Relaxed structures from a DFT study of the aqueous cleavage of the Si-O bond of SiF3-OSiH3 (a cluster model of SiO2) by water (helped by H2PO4⁻); 3 further explicit waters

They can include metastable forms and fragments. Learned potentials proposed many of the starting structures.

An intermediate (3 F, 13 H, 9 O, 1 P and 2 Si atoms, charge -1, singlet), relaxed in B3LYP-D4 in a continuum of water:
28
pbc="F F F"
F -2.7 -0.762 0.545
Si -1.031 -0.942 0.466
F -1.067 -2.008 1.781
F -1.165 -2.224 -0.649
O 0.718 -1.005 0.454
Si 1.746 -2.004 1.262
O -0.065 -1.813 -3.143
O -1.023 0.232 -0.878
P -0.099 1.247 -1.57
O -0.009 0.815 -3.086
O 1.343 1.041 -0.934
O -0.533 2.667 -1.472
O -2.097 2.729 0.838
O -0.939 0.502 1.676
O 1.359 1.804 1.962
H 1.721 -1.765 2.726
H 3.109 -1.697 0.761
H 1.452 -3.434 0.998
H 0.815 -2.221 -3.149
H 0.019 -0.192 -3.19
H -0.437 -2.02 -2.258
H 1.322 0.185 -0.391
H -1.484 1.302 1.398
H -1.614 2.816 -0.019
H -0.025 0.877 1.847
H -3.033 2.662 0.596
H 1.614 1.835 1.022
H 2.104 1.372 2.408

The products' complex (3 F, 13 H, 9 O, 1 P and 2 Si atoms, charge -1, singlet), relaxed in B3LYP-D4 in a continuum of water:
28
pbc="F F F"
F 2.095 -1.061 1.486
Si 0.705 -0.747 2.448
F -0.65 -0.438 3.425
F 1.539 -1.263 3.755
O -1.657 1.122 -1.617
Si -2.216 1.689 -0.16
O -2.2 -1.559 -2.295
O 3.161 -0.037 -0.688
P 2.217 1.07 -1.316
O 0.936 0.327 -1.827
O 2.912 1.833 -2.372
O 1.769 2.022 -0.141
O -0.125 -1.866 1.53
O 0.82 0.869 2.012
O 0.259 -1.959 -1.166
H -1.405 2.839 0.308
H -3.615 2.111 -0.397
H -2.188 0.623 0.871
H 1.389 1.573 0.679
H -2.965 -1.889 -1.798
H 0.713 -0.673 -1.507
H -2.163 -0.597 -2.098
H -0.688 0.949 -1.705
H -1.057 -1.973 1.77
H 0.143 1.437 2.412
H 2.797 -0.474 0.125
H 0.129 -1.971 -0.185
H -0.654 -1.959 -1.55
